Calculated properties

Calculations on the reaction SiF4(g) → SiF3* + F* (dissociative adsorption) at two bonded surface atoms (bare Si and bare Si) on (110)-oriented Si with an otherwise H-saturated surface (calculated in a cell of 1.25 square nanometers) with rev-vdW-DF2//r2SCAN+rVV10 (remark: not checked against measurements) yield an adsorption energy before reaction (negative if bound) of -0.23 eV and a reaction energy (from the separated reactants to the product) of -1.80 eV.

With r2SCAN meta-GGA, we obtain for the 60° perfect dislocation in As1 Ga1 in F-43m (Burgers vector 1/2⟨110⟩, line along ⟨110⟩, glide plane (111), core structure: glide set, with a 5/7 ring and a single period, dipole array with cores 20 Å apart) (remark: not checked against measurements) a core energy (core radius b, mean of the As and Ga cores) of 0.302 eV/Å, a line energy (core and elastic parts, mean of the As and Ga cores) of 0.955 eV/Å, a prelogarithmic elastic factor of 0.461 eV/Å and an excess volume per unit length (mean of the As and Ga cores) of 1.5 Å³/Å.

With DFT (PBEsol), we obtain for the band of the Hf-N stretch of N bonded to two C and Hf (mixed with the rock of CH3 bonded to N; one mode per cell) at the reacting site after the step O-H* + HfCp(NMe2)3 → O-Hf(C5H5)(NMe2)2* + HNMe2 on Q³ α-cristobalite SiO2(101) surface (4.9 SiOH nm⁻²) (cell covering 1.6 square nanometres) (remark: the product may have lower forms) a mean length of the stretching bonds of 2.006 Å.

Calculations on adsorbed HF on a hydroxylated rutile SnO2(110) slab with 4.7 terminal OH and 4.7 bridging OH per square nanometre (coverage 0.78 × 10¹⁴ cm⁻², molecular state) with RPA+rSE@PBEsol//r2SCAN+rVV10 (remark: not checked against measurements; partly dissociated, with a bond stretched by over 18%; depends on the slab's thickness) yield an adsorption energy (negative if bound) of -0.62 eV.

Calculations on an O atom (bonded to 1 Ga and 2 Zn; 3.81 Å from the defect) at an O vacancy (charge 0; the missing O was bonded to 1 In, 1 Ga and 2 Zn; nearest metals Ga at 1.7 Å, Zn at 1.7 Å, Zn at 1.9 Å, In at 2.8 Å and Ga at 3.5 Å) in amorphous In-Ga-Zn-O (In:Ga:Zn = 1:3:6) with HSE06 on r2SCAN geometries (remark: such values missed their lab check; a learned potential made the glass) yield a quadrupole coupling C_Q of ¹⁷O of 5.77 MHz.

Calculations on the gas-phase dissociative electron attachment e⁻ + SiEt2Cl2 → SiEtCl2 + C2H5⁻ with PBE0-D3(BJ)//ωB97X-D3(BJ) (remark: not checked against measurements) yield a thermochemical threshold energy at 0 K of 4.02 eV.

Calculations on one He atom in a-TiO2 (lowest-energy site in one cell, centered 2.32 Å from the nearest atom of the pristine glass, shortest contact He–O 2.40 Å) with rev-vdW-DF2 on r2SCAN+rVV10 geometries (remark: not checked against measurements; a learned potential made the glass) yield a solution energy (from the free gas, negative if bound) of 0.20 eV.

Calculations on gaseous HfCp(NMe2)2 (name: (cyclopentadienyl)bis(dimethylamido)hafnium) with B2GP-PLYP-D3(BJ)//ωB97X-D3(BJ) (remark: not checked against measurements) yield a vertical ionization energy of 5.36 eV and an adiabatic ionization energy of 5.16 eV.

Calculations on the band of the Al-N stretch of NH2 bonded to Al (mixed with the motion of the slab's own bonds; one mode per cell) at the reacting site after the step N-H* + SiMe3(NMe2) → N-SiMe3* + HNMe2 on AlN(10-10), with one NH2 on each top Al and one H on each top N (0.9 nm² cell) with r2SCAN+rVV10 (remark: the product may have lower forms) yield a harmonic wavenumber of 732 cm-1 and a harmonic wavenumber with D in place of H of 704 cm-1.

Calculations on a Ga atom (bonded to 4 O; to 5 O without the defect; 2.34 Å from the defect) at an O vacancy holding two H (charge +2; as one H on metal and a hydroxyl; the missing O was bonded to 3 Ga; nearest metals Ga at 1.6 Å, Ga at 2.0 Å, Ga at 2.3 Å, Zn at 3.1 Å and Ga at 3.2 Å) in non-crystalline Ga-Zn oxide of metal composition Ga:Zn = 2:1 with r2SCAN meta-GGA (remark: not checked against measurements; a learned potential made the glass; without the cell's charged background, about 0.2 eV higher per unit of positive charge; with the core hole its sign may differ) yield an initial-state Ga 1s binding-energy shift (relative to its element's mean in the defect-free film) of 0.77 eV and an initial-state Ga 1s binding-energy shift (relative to the same atom without the defect) of 0.79 eV.

Calculations on the aqueous complexation reaction [Co(H2O)6]³⁺ + HPO4²⁻ = [Co(HPO4)(H2O)5]⁺ + H2O (ligand, in any protonation state: phosphate) with DLPNO-CCSD(T)/CBS//B3LYP-D4 plus ωB97M-V/SMD solvation with no outer waters (remark: the same calculation in ωB97M-V/SMD missed its lab check; the method's mean absolute error on like measurements is 9.5 log units) yield a log10 of the binding constant at 25 °C of 28.8.

With r2SCAN+rVV10, we obtain for one He atom in amorphous Si44N62H26 (a model of SiN:H at 20 at.% H concentration) (saddle-point configuration at the bottleneck of a single glass model, ring made of 9 Si and 9 N, centered 1.5 Å from the nearest atom of the undeformed glass, closest gas–glass pair He–H at 1.73 Å) (remark: the glass is a bond-switching model) a Bader charge of He of -0.03 e, a largest displacement of an atom of the glass of 0.33 Å and a strain energy of the glass of 0.08 eV.